DFT results

Fe3Co4Ge2 [P-3m1] was studied in DFT (r2SCAN), where its bulk modulus B<sub>0</sub> equals 179 GPa.